Simulation summary

crystal; symmetry; method; volume [Å³ per atom]
Bi₂Sb₄STe₈; #8; r2SCAN+D3(BJ); 32.6